We ran r2SCAN+SOC on a (101̄0)-oriented surface of Pt₅Mo [P6̄2m] (12.4 Å thick) (remark: doubtful: it includes the strain energy of another functional's geometry) and found that its surface energy is 2.1 J/m².

When the (110) surface of KO [Cmce] (7.2 Å film) is calculated with MACE-MPA-0+D3(BJ) (machine-learned potential), the surface energy is 0.5 J/m².

When Zn₂IrTi [F4̄3m] is calculated with HSE06 hybrid DFT, the calculated band gap is 0.0 eV.

We ran HSE06 hybrid DFT on a neutral molybdenum vacancy (site 1 of 3) in Al₁₀CuNiMo₄ [Pmmm] (periodic cell with 32 atoms) and found that its density of states within about 0.4 eV of the Fermi level is 0.222 states/eV per atom.

When AlNiCoRu [I4̄m2] is calculated with MACE-MPA-0 (machine-learned potential) (remark: without LO-TO splitting), the top optical phonon is 284 cm⁻¹.

When a (1 1 0)-oriented surface of distrontium silicate [P2₁/m] (7.7 Å thick) is calculated with SCAN+rVV10 (remark: doubtful: it includes the strain energy of another functional's geometry), the surface energy is 1.3 J/m².

We ran HSE06 hybrid DFT on the (010) surface of MgHg2SeTe2 [Cm] (6.8 Å film) and found that its calculated band gap is 2.0 eV.

We ran SevenNet-0 (machine-learned potential) on Ga₅AlCu₂Ni₂Ir₂ [I4mm] (remark: doubtful: it relaxed to a cell whose proportions differ from the given one's by over 8%) and found that its energy of formation is -0.3 eV per atom.

When a (112̄0)-oriented surface of ZnHg₃MgTe₅ [R3m] (9.1 Å thick) is calculated with r2SCAN meta-GGA, the electron affinity is 4.0 eV.

We ran r2SCAN meta-GGA on Ga₃PdSc₄ [P4/mmm] and found that its lattice constant a is 3.337 Å, its lattice constant c is 13.26 Å, its density is 5.569 g/cm³, its mean distance to the nearest neighbour is 2.879 Å and its shortest distance between two atoms is 2.854 Å.

When a chromium atom occupying an iron lattice site in CsCl-type iron monoaluminide (1 out of 16) is calculated with r2SCAN meta-GGA (remark: doubtful), the lattice constant a is 2.924 Å and the change in volume per atom is 7.943 %.

We ran GGA-PBEsol on the (010) surface of CoIn2 [Fddd] (9.4 Å film) and found that its net moment is 0.2 μB per atom.